Calculated properties

Crystal & Case & Theory & Remark & Al-N bond length within the adsorbate [Å] & Longest Al-H bond length within the adsorbate [Å] \\
\hline
AlH2(iPr-amd) adsorbed on Al-terminated NiAl(100) & iPr-amd: N,N'-diisopropylacetamidinate & rev-vdW-DF2 & some starts fell apart, so it may be short-lived & 2.02 & 1.79 \\